First-principles data

GaNi3Tm4 (Pmm2) | r²SCAN | shear modulus: 29 GPa | Young's modulus E: 79 GPa
CuLa (Cmcm), spin polarisation off | r²SCAN | E_form: -0.1 eV per atom
CaO3Ti (R-3) | HSE06 | calculated smallest direct band-gap energy E_g,dir: 5.44 eV; vs measured: CaO3Ti (orthorhombic perovskite, Pnma): smallest direct gap 3.5 eV (Gamma-Gamma, approximate)
Ga16Ru7Zr6 (Fm-3m) | r²SCAN | E_form: -0.5 eV per atom